{"compound": "Ga2Pb", "space_group": "P-3m1", "system": "lattice parameters set to Al2Pb values", "method": "DFT-LDA", "density of states within about 0.2 eV of the Fermi level [states/eV per atom]": 0.430, "mean Fermi velocity [10⁵ m/s]": 13.35}